Calculated properties

[optB88-vdW on rev-vdW-DF2 geometries] clean Cu(100), ordered monolayer of the thiol C18H38S (R-SH → RS* + ½ H2, R = octadecyl), 4.51 molecules per nm², 2 per cell (remark: not checked against measurements; noisy by about 0.05 eV): work function of the bare surface = 4.83 eV